Computed values

At the r2SCAN level, an O atom (bonded to 4 In; 3.41 Å from the defect) at an O vacancy (charge +2; the missing O was bonded to 4 In; nearest metals In at 2.2 Å, In at 2.4 Å, In at 2.5 Å, In at 2.5 Å and In at 3.0 Å) in amorphous In-Ga-Zn oxide (In:Ga:Zn = 3:2:1) (remark: not checked against measurements; a learned potential made the glass; without the cell's charged background, about 0.2 eV higher per unit of positive charge; with the core hole its sign may differ) shows an O 1s binding energy shift in the initial-state approximation, relative to the O mean in the pristine film of 0.61 eV and an initial-state O 1s core-level shift (CLS) from the same atom's binding energy in the pristine structure of 0.30 eV.
At the r2SCAN level, an O atom (bonded to 3 Ga; 3.43 Å from the defect) at an O vacancy (charge +2; the missing O was bonded to 2 Ga and 1 Zn; nearest metals Ga at 2.1 Å, Ga at 2.5 Å, Zn at 2.6 Å, Ga at 2.9 Å and Ga at 3.3 Å) in a-Ga-Zn-O (cation ratio Ga:Zn = 5:1) (remark: not checked against measurements; a learned potential made the glass; includes a lasting rearrangement of the glass; without the cell's charged background, about 0.2 eV higher per unit of positive charge; with the core hole its sign may differ) shows an O 1s binding energy shift in the initial-state approximation, relative to the O mean in the pristine film of 0.15 eV and an initial-state O 1s core-level shift (CLS) from the same atom's binding energy in the pristine structure of -0.06 eV.
According to r2SCAN, an O atom (bonded to 1 In and 3 Zn; 2.85 Å from the defect) at an O vacancy holding two H (charge 0; as two H on metals; the missing O was bonded to 2 In and 2 Zn; nearest metals Zn at 2.1 Å, Zn at 2.1 Å, In at 2.2 Å, In at 2.8 Å and Zn at 3.2 Å) in a-In-Zn-O (cation ratio In:Zn = 1:5) (remark: not checked against measurements; a learned potential made the glass; with the core hole its sign may differ) has an O 1s binding energy shift in the initial-state approximation, relative to the O mean in the pristine film of -0.04 eV and an initial-state O 1s core-level shift (CLS) from the same atom's binding energy in the pristine structure of -0.06 eV.
At the r2SCAN level, an O atom (bonded to 2 In and 3 Zn; 3.73 Å from the defect) at two interstitial H from a split H2 (charge 0; as one H on metal and a hydroxyl; the metals nearest to either H are Zn at 1.6 Å, Zn at 2.4 Å, Zn at 2.4 Å, Zn at 2.5 Å and In at 2.6 Å) in a-In-Zn-O (cation ratio In:Zn = 1:2) (remark: not checked against measurements; a learned potential made the glass; with the core hole its sign may differ) shows an O 1s binding energy shift in the initial-state approximation, relative to the O mean in the pristine film of -0.03 eV and an initial-state O 1s core-level shift (CLS) from the same atom's binding energy in the pristine structure of 0.05 eV.
According to r2SCAN, an O atom (bonded to 2 In and 1 Ga; 3.00 Å from the defect) at an O vacancy with one H 2.3 Å away (charge -1; as H on metal; the missing O was bonded to 4 In; the metals nearest to the vacant site are Ga at 1.6 Å, In at 2.2 Å, In at 2.3 Å, In at 2.6 Å and In at 3.7 Å) in a-In-Ga-O (cation ratio In:Ga = 3:1) (remark: not checked against measurements; a learned potential made the glass; it may ionize in a larger cell; metals trap two of the electrons, and in HSE06 such forms are almost never as stable as charge +1; without the cell's charged background, about 0.2 eV higher per unit of positive charge; with the core hole its sign may differ) has an O 1s binding energy shift in the initial-state approximation, relative to the O mean in the pristine film of 0.06 eV and an initial-state O 1s core-level shift (CLS) from the same atom's binding energy in the pristine structure of -0.03 eV.
At the r2SCAN level, an O atom (bonded to 1 Ga and 2 Zn; 2.94 Å from the defect) at an O vacancy holding one H (charge +1; as H on metal; the missing O was bonded to 1 Ga and 2 Zn; nearest metals Ga at 1.7 Å, Zn at 2.0 Å, Zn at 2.2 Å, Zn at 2.9 Å and Zn at 3.8 Å) in a-Ga-Zn-O (cation ratio Ga:Zn = 1:1) (remark: not checked against measurements; a learned potential made the glass; without the cell's charged background, about 0.2 eV higher per unit of positive charge; with the core hole its sign may differ) shows an O 1s binding energy shift in the initial-state approximation, relative to the O mean in the pristine film of -0.16 eV and an initial-state O 1s core-level shift (CLS) from the same atom's binding energy in the pristine structure of 0.16 eV.
According to r2SCAN, an O atom (bonded to 1 In, 1 Ga and 1 Zn; 3.35 Å from the defect) at an O vacancy holding one H (charge +1; as H on metal; the missing O was bonded to 1 In and 2 Zn; nearest metals Zn at 1.8 Å, In at 2.0 Å, Zn at 2.6 Å, Zn at 3.4 Å and Zn at 3.4 Å) in a-InGaZnO (In:Ga:Zn = 2:1:3) (remark: not checked against measurements; a learned potential made the glass; without the cell's charged background, about 0.2 eV higher per unit of positive charge; with the core hole its sign may differ) has an O 1s binding energy shift in the initial-state approximation, relative to the O mean in the pristine film of 0.11 eV and an initial-state O 1s core-level shift (CLS) from the same atom's binding energy in the pristine structure of 0.05 eV.
According to r2SCAN, an O atom (bonded to 2 Ga and 2 Zn; 2.72 Å from the defect) at an O vacancy holding one H (charge -1; as H on metal; the missing O was bonded to 2 Ga and 1 Zn; nearest metals Ga at 1.4 Å, Ga at 2.1 Å, Zn at 2.6 Å, Ga at 2.9 Å and Ga at 3.1 Å) in a-InGaZnO (In:Ga:Zn = 1:2:1) (remark: not checked against measurements; a learned potential made the glass; it may ionize in a larger cell; metals trap two of the electrons, and in HSE06 such forms are almost never as stable as charge +1; without the cell's charged background, about 0.2 eV higher per unit of positive charge; with the core hole its sign may differ) has an O 1s binding energy shift in the initial-state approximation, relative to the O mean in the pristine film of 0.24 eV and an initial-state O 1s core-level shift (CLS) from the same atom's binding energy in the pristine structure of -0.09 eV.